With PBEsol ΔSCF on r²SCAN+rVV10 geometries, we obtain for a surface Si atom (bonded to 3 N, and to C of the adsorbate; 0.2 Å below the adsorbate-free surface's top heavy atom; one of 2 alike) beside reacted AlMe2Cl (split into Al (on N), 2 × CH3 (on Si) and Cl (on Si)) on clean (0001) surface of β-Si3N4 (coverage 0.67 × 10¹⁴ cm⁻²) (remark: its lab check passed, but had no case like this; the surface is metastable, as it has a lower form; other products may be lower) a core-level Si 2p3/2 binding energy (from the vacuum level of the adsorbate-free surface, calibrated to one measured line) of 106.89 eV and a core-level Si 2p3/2 binding-energy shift (relative to the substrate's own line) of 0.16 eV.
With HSE06 ΔSCF on r²SCAN+rVV10 geometries, we obtain for a Si atom (in Cl2HSi; bonded to H and 2 Cl, and to O of the surface) of reacted SiHCl3 (split into Cl2H2OSi (with OH from the slab, with no bond to the surface) and Cl (on Si)) on OH/H-terminated Si(100)-(2×1) (one of each per dimer, all OH on the same side of the dimer row) (coverage 0.85 × 10¹⁴ cm⁻²) (remark: its lab check passed, but had no case like this; other products may be lower) a core-level Si 2p3/2 binding energy (from the vacuum level of the adsorbate-free surface, calibrated to one measured line) of 107.45 eV and a core-level Si 2p3/2 binding-energy shift (relative to the substrate's own line) of 3.77 eV.
With r²SCAN ΔSCF on r²SCAN+rVV10 geometries, we obtain for a Si atom (in C3H7Cl2Si; bonded to C and 2 Cl, and to Ru of the surface) of reacted Si(nPr)Cl3 (split into C3H7Cl2Si (on Ru) and Cl (on Ru)) on Ru(0001) (clean surface) (coverage 0.99 × 10¹⁴ cm⁻²) (remark: its lab check passed, but had no case like this; other products may be lower) a core-level Si 2p3/2 binding energy (from the Fermi level, calibrated to one measured line) of 100.78 eV.
Calculations on a Si atom (bonded to N and 3 C) of intact adsorbed SiMe3(NMe2) on bare GaAs(110) (coverage 0.74 per nm²) with HSE06 ΔSCF on r²SCAN+rVV10 geometries (remark: its lab check passed, but had no case like this) yield a core-level Si 2p3/2 binding energy (from the vacuum level of the adsorbate-free surface, calibrated to one measured line) of 106.27 eV.
Calculations on a surface Si atom (bonded to 4 Ni and Si, and to O of the adsorbate; 0.1 Å above the adsorbate-free surface's top heavy atom) beside intact adsorbed O2 on bare, unpassivated NiSi(010) (space group No. 62, Pnma setting, b shortest) (coverage 0.89 × 10¹⁴ cm⁻²) with PBEsol ΔSCF on r²SCAN+rVV10 geometries (remark: its lab check passed, but had no case like this; the thin slab distorts; the surface is metastable, as it has a lower form; at best metastable, as a reacted form is lower) yield a core-level Si 2p3/2 binding energy (from the Fermi level, calibrated to one measured line) of 99.83 eV and a core-level Si 2p3/2 binding-energy shift (relative to the substrate's own line) of 0.06 eV.
With PBEsol ΔSCF on r²SCAN+rVV10 geometries, we obtain for a surface Si atom (bonded to 3 Co and 2 Si, and to Cl of the adsorbate; level with the adsorbate-free surface's top heavy atom) beside reacted SiMeCl3 (split into CH3Cl2Si (on Co and Si) and Cl (on Co and Si)) on uncovered (111) face of CoSi2 with a terminal silicon–cobalt–silicon trilayer (coverage 0.91 × 10¹⁴ cm⁻²) (remark: its lab check passed, but had no case like this; other products may be lower) a core-level Si 2p3/2 binding energy (from the Fermi level, calibrated to one measured line) of 99.74 eV and a core-level Si 2p3/2 binding-energy shift (relative to the substrate's own line) of 0.17 eV.
With HSE06 ΔSCF on r²SCAN+rVV10 geometries, we obtain for a surface Si atom (bonded to F and 2 O, and to O of the adsorbate; 1.5 Å below the adsorbate-free surface's top heavy atom) beside adsorbed atomic O on (101) face of alpha-cristobalite (SiO2) bearing 4.9 fluorine atoms per square nanometer (coverage 0.61 × 10¹⁴ cm⁻²) (remark: its lab check passed, but had no case like this; a bond of the surface opens) a core-level Si 2p3/2 binding energy (from the vacuum level of the adsorbate-free surface, calibrated to one measured line) of 110.11 eV and a core-level Si 2p3/2 binding-energy shift (relative to the substrate's own line) of 0.26 eV.
With r²SCAN ΔSCF on r²SCAN+rVV10 geometries, we obtain for a Si atom (in SiH2; bonded to 2 H, and to O and Al of the surface) of reacted SiH2 (turned into H3OSi (with OH from the slab, on Al)) on a-Al2O3 with OH coverage of 7.2 nm⁻² (coverage 0.90 × 10¹⁴ cm⁻²) (remark: its lab check passed, but had no case like this; one small patch, and a learned potential made the glass; the surface is metastable, as it has a lower form; other products may be lower) a core-level Si 2p3/2 binding energy (from the vacuum level of the adsorbate-free surface, calibrated to one measured line) of 105.44 eV.
Calculations on a Si atom (in Cl3Si; bonded to 3 Cl, and to O of the surface) of reacted SiCl4 (split into Cl3Si (on Hf and O) and Cl (on Hf)) on bare, unpassivated (-111) surface of the monoclinic polymorph of HfO2 (coverage 0.76 × 10¹⁴ cm⁻²) with PBEsol ΔSCF on r²SCAN+rVV10 geometries (remark: its lab check passed, but had no case like this; other products may be lower) yield a core-level Si 2p3/2 binding energy (from the vacuum level of the adsorbate-free surface, calibrated to one measured line) of 108.78 eV.
Calculations on a surface Si atom (bonded to Si and 3 Ge; 1.3 Å below the surface's top heavy atom) of Si0.5Ge0.5(100)(2×1) surface with one hydrogen atom bonded to each end of every dimer with PBEsol ΔSCF on r²SCAN+rVV10 geometries (remark: one random arrangement of the alloy) yield a core-level Si 2p3/2 binding energy (from the vacuum level, calibrated to one measured line) of 104.08 eV and a core-level Si 2p3/2 binding-energy shift (relative to the substrate's own line) of 0.00 eV.
With PBEsol ΔSCF on r²SCAN+rVV10 geometries, we obtain for a Si atom (bonded to 4 Br) of intact adsorbed SiBr4 on clean RuAl(110) (coverage 1.00 × 10¹⁴ cm⁻²) (remark: its lab check passed, but had no case like this; at best metastable, as a reacted form is lower) a core-level Si 2p3/2 binding energy (from the Fermi level, calibrated to one measured line) of 102.22 eV.
Calculations on a Si atom (in SiH3; bonded to 3 H, and to 3 Mo of the surface) of the adsorbed product of the step SiH4 → SiH3* + H* on Mo(110) (clean surface) (coverage 0.89 × 10¹⁴ cm⁻²) with r²SCAN ΔSCF on r²SCAN+rVV10 geometries (remark: its lab check passed, but had no case like this; the product may have lower forms) yield a core-level Si 2p3/2 binding energy (from the Fermi level, calibrated to one measured line) of 99.69 eV.